At the PBEsol ΔSCF on r2SCAN+rVV10 geometries level, a Hf atom (in C9H23HfN3; bonded to 3 N, and to 2 O of the surface) of the adsorbed product of the step O-Hf(NEtMe)3* + O → O-Hf(NEtMe)2(NMeCHMe)* + OH (earlier: Hf(NEtMe)4 binds at O-H and loses NEtMe as HNEtMe) on HfO2(-111) (monoclinic, hydroxylated, 2.3 terminal OH nm⁻² + 2.3 bridging OH nm⁻²) (surface concentration Γ = 0.76 nm⁻²) (remark: its lab check passed, but had no case like this; the product may have lower forms; less sure for a transition metal in a compound) shows a ΔEB(Hf 4f7/2) relative to the substrate line of -0.93 eV.
At the r2SCAN ΔSCF level, a lithium interstitial defect neighboring germanium on the silicon site (Li_i–Ge_Si) in quartz (silicon dioxide) (P3_221, #154) (charge +1, atom: Ge with 4 O at 1.72 to 1.77 Å, part of the defect) (remark: such values missed their lab check) shows a Ge 2p core-level binding energy shift relative to substitutional Ge on the Si site in charge state 0 of 0.98 eV, an initial-state contribution to the Ge 2p core-level shift relative to substitutional Ge on the Si site in charge state 0 of 0.99 eV and a Ge 2p XPS shift due to final-state effects (referenced to germanium substituting for silicon in the 0 charge state) of -0.01 eV.